Within hybrid DFT (HSE06), LaTaO4 [Cmmm] is found to have a theoretical Eg (direct) of 4.303 eV.